PBEsol on rescaled r2SCAN geometries gives S trapped at a vacancy of W in WC (P-6m2) (remark: not checked against measurements) a log10 of the vacancy concentration per host atom required to trap 50% of the S at 100 °C of -79.4, a log10 of the vacancy concentration per host atom required to trap 50% of the S at 400 °C of -44.3 and a log10 of the vacancy concentration per host atom required to trap 50% of the S at 800 °C of -28.0.
r2SCAN+rVV10 on rescaled r2SCAN geometries gives S bound to the Mo vacancy in Mo1 N1 (Pnma) (remark: not checked against measurements; the small cell strains the interstitial, raising its energy) a log10 of the vacancy concentration per host atom required to trap 50% of the S at 100 °C of -20.2, a log10 of the vacancy concentration per host atom required to trap 50% of the S at 400 °C of -11.2 and a log10 of the vacancy concentration per host atom required to trap 50% of the S at 800 °C of -7.0.